Simulation summary

With LAK on r2SCAN geometries, we obtain for a Zn atom (bonded to 4 O; 3.04 Å from the defect) at interstitial H (charge -1; as a hydroxyl; nearest metals Zn at 2.3 Å, Zn at 2.5 Å, Zn at 2.8 Å, Zn at 3.0 Å and Zn at 3.4 Å) in a-GaZnO (Ga:Zn = 1:5) (remark: such values missed their lab check; a learned potential made the glass; metals trap two of the electrons, and in HSE06 such forms are almost never as stable as charge +1; includes a lasting rearrangement of the glass) a quadrupole coupling C_Q of ⁶⁷Zn of 21.7 MHz.